formation of NiH(SiHCl2)(PF3)3 from Ni(PF3)3 and SiH2Cl2 by gas-phase oxidative addition; r2SCAN-D4//ωB97X-D3(BJ) (remark: the same calculation in ωB97M-V missed its lab check on transition metals' reaction enthalpies; the bond is only partly broken in the product); enthalpy of reaction at 298 K: -89.4 kJ/mol
H2PO4⁻-assisted Si–O hydrolysis step in the aqueous etching of SiO2 (modeled by the Si(OSiH3)F2-OSiH3 cluster), 3 additional explicit H₂O, etchant at 1 mol L⁻¹, associative reaction path; ωB97M-V/SMD//B3LYP-D4 (remark: this method missed its lab check); electronic energy change from the isolated reactants to intermediate 3 (adduct): -29.3 kJ/mol; electronic energy of the fourth transition state (Si–O bond breaking) with respect to the isolated reactants: -24.4 kJ/mol; ΔE_elec of the product complex vs. separated reactants: -34.2 kJ/mol
cubic GaAs (space group No. 216), (110) antiphase boundary, translated parallel to the fault from the ideal position, 2×10²⁰ valence-band holes per cm³; r2SCAN meta-GGA; expansion normal to the fault plane: 0.033 Å
rutile GeO2, substitutional Ga on the Ge site (GaGe); HSE06 hybrid DFT (remark: a further charge may be stable; not checked against measurements); most positive stable charge: 0.00 e; lowest value of q among the stable charge states: -1 e